Simulation summary

r2SCAN+rVV10//rev-vdW-DF2 run on surface step NH3* + O* → NH2* + OH* on the (0001) face of ruthenium (remark: the same calculation in rev-vdW-DF2 missed its lab check) finished: ΔE‡ from the separately adsorbed reactants = 1.22 eV
RPBE//rev-vdW-DF2 run on surface step CH2CC* + O* → CHCC* + OH* on the (111) face of molybdenum finished: ΔE‡ from the separately adsorbed reactants = 1.19 eV